Computed values

Crystal	Symmetry	Case	Theory	Remark	Principal ¹³C hyperfine coupling constant of smallest magnitude [MHz]	Principal ¹³C hyperfine coupling constant of intermediate magnitude [MHz]	¹³C hyperfine tensor eigenvalue with the largest absolute value [MHz]	Part of the ¹³C hyperfine constant a_iso due to core-electron spin polarization [MHz]
4H-SiC	P63mc	interstitial Si, 4H polytype, charge +1, spin 1/2, about C1 symmetry, nucleus: C with 4 Si at 1.87 to 1.90 Å, 6.64 Å from the atom with the most spin	hybrid DFT (HSE06)	this charge is never the stable one; probably depends on the cell's size; sensitive to the k-mesh; rough, as it's sensitive to the k-mesh	28.9	29.7	30.4	1.02
diamond (C)	-	substitutional Mg impurity next to a C self-interstitial, charge -1, spin 1/2, about Cs symmetry, nucleus: C with 4 C at 1.34 to 1.51 Å, part of the defect, 1.34 Å from the atom with the most spin	hybrid DFT (HSE06)	-	-23.5	-25.1	-30.3	2.73